formula  symmetry  case  theory  remark  average outward displacement of the defect's nearest neighbors [Å]  largest displacement magnitude among host-lattice atoms [Å]
Hf₃SnSe₈  No. 10  neutral tin on the selenium site (site 2 of 3), supercell of 24 atoms  r²SCAN+D3(BJ)  -  0.182  0.488
Cs₂K₂CdP₂  No. 166  neutral potassium on the cesium site, supercell of 49 atoms  DFT-HSE06  -  -0.053  0.104
HfCoIn₅  No. 123  neutral indium vacancy (12-fold site), supercell of 28 atoms  DFT-r2SCAN  -  -0.068  0.162
Hf6VC7  C2/m  neutral C vacancy (site 2 of 4), 42-atom cell  DFT-r2SCAN  -  0.098  0.103
LiSc₂TaO₆  No. 146  neutral scandium vacancy (site 2 of 2), supercell of 70 atoms  DFT-HSE06  -  0.173  0.919
BaSrAu4  P6/mmm  neutral Au vacancy, 24-atom cell  DFT-r2SCAN  -  -0.097  0.100
HfZrMoZn  No. 99  neutral zinc vacancy, supercell of 32 atoms  DFT-r2SCAN  -  -0.006  0.063
Ti₃Mo₂Al₂C₃  No. 160  neutral titanium vacancy (site 2 of 3), supercell of 40 atoms  DFT-r2SCAN  -  0.052  0.064
Sr2CoZnO2Se2  Cm  neutral Se vacancy (next to 3 Co), 32-atom cell  DFT-r2SCAN  doubtful: the cell, or its vacuum, may be too small for this result  0.813  0.862
La₈PtGe₅  No. 82  neutral lanthanum vacancy (9-fold site), supercell of 28 atoms  DFT-r2SCAN  -  -0.014  0.527
Ag₅Al  No. 65  neutral silver vacancy (site 1 of 3), supercell of 36 atoms  DFT-r2SCAN  -  -0.058  0.150
CdHgSSe  Pmn21  neutral Hg-on-Cd antisite, 32-atom cell  DFT-HSE06  -  0.012  0.015
ordered Ta₀.₅Nb₀.₅W₃  No. 65  neutral tungsten vacancy (site 1 of 3), supercell of 32 atoms  DFT-r2SCAN  -  -0.046  0.066
Cu₂HgSiSe₄  No. 121  neutral silicon on the copper site, supercell of 32 atoms  DFT-r2SCAN  -  0.026  0.562
ordered Na₀.₅Li₀.₅YF₄  No. 63  neutral fluorine vacancy (next to 2 Y), supercell of 24 atoms  DFT-HSE06  -  -0.010  0.140
Cd₃Hg₃S₅Te  No. 8  neutral sulfur vacancy (site 1 of 3), supercell of 36 atoms  DFT-PBEsol  -  -0.208  1.125
CaRh₃Ga₂  No. 191  neutral rhodium vacancy, supercell of 36 atoms  DFT-r2SCAN  -  -0.009  0.088
Na₂PbMnBr₆  No. 146  neutral bromine vacancy (site 2 of 2), supercell of 30 atoms  DFT-r2SCAN  -  -0.037  0.505
cubic inverse perovskite Ca₃SiO  -  neutral silicon vacancy, supercell of 40 atoms  DFT-r2SCAN  -  0.071  0.071
ordered Sn₀.₅Ge₀.₂₅Si₀.₂₅  No. 8  neutral germanium on the silicon site (site 1 of 3), supercell of 24 atoms  DFT-PBEsol  -  0.035  0.045
MoSi  No. 129  neutral silicon on the molybdenum site, supercell of 32 atoms  DFT-r2SCAN  -  0.017  0.064
CaH₄SeO₆  No. 15  neutral hydrogen vacancy (site 1 of 2), supercell of 24 atoms  DFT-HSE06  -  0.100  0.294
TiMo₃Ge₇Si  No. 6  neutral germanium vacancy (next to 2 Ge, 2 Mo and 2 Ti), supercell of 24 atoms  DFT-r2SCAN  -  -0.012  0.104
CdHg₂Zn₃Te₆  No. 6  neutral cadmium on the mercury site (site 1 of 2), supercell of 24 atoms  DFT-r2SCAN  -  -0.007  0.010
Hf₃Co₂Zn₃  No. 157  neutral zinc vacancy, supercell of 24 atoms  DFT-r2SCAN  -  0.028  0.140
Ru4Al3B2  P4/mmm  neutral Al vacancy (next to 4 Al, 2 B and 8 Ru), 36-atom cell  DFT-r2SCAN  -  -0.024  0.260
LaCuZnGa₂  No. 119  neutral copper vacancy, supercell of 25 atoms  DFT-r2SCAN  -  0.060  0.174
K2SrNiN6O12  Fm-3  neutral K vacancy, 44-atom cell  DFT-r2SCAN  -  0.122  0.199
GaAl₅PAs₅  No. 146  neutral aluminum on the arsenic site (site 2 of 3), supercell of 24 atoms  DFT-r2SCAN  -  0.076  0.167
AgCu4F8  C2/m  neutral Ag-on-Cu antisite (site 1 of 2), 26-atom cell  DFT-r2SCAN  -  0.283  0.456
Sc₅Au₄In  No. 123  neutral scandium vacancy (site 1 of 3), supercell of 40 atoms  DFT-r2SCAN  -  0.174  0.300
Ga₆Te₃Se₂S  No. 8  neutral sulfur on the selenium site (site 1 of 2), supercell of 36 atoms  r²SCAN+D3(BJ)  -  -0.040  0.051